Simulation summary

According to r2SCAN, an O atom (neighbours Ga at 1.83 Å (which has 4 O), Ga at 1.86 Å (3 O), In at 2.22 Å (6 O); 3.11 Å from the defect) at an O vacancy (charge +1; the missing O was bonded to 2 In and 1 Ga; nearest metals In at 2.4 Å, In at 2.5 Å, Ga at 3.1 Å, Ga at 3.1 Å and In at 3.5 Å) in low-density amorphous structure of InGaZnO4 at 5.24 grams per cubic centimetre (remark: a learned potential made the glass; this form is never the stable one in HSE06) has a net s spin on the atom (in its PAW sphere) of 0.006 electrons and a net p spin on the atom (in its PAW sphere) of 0.056 electrons.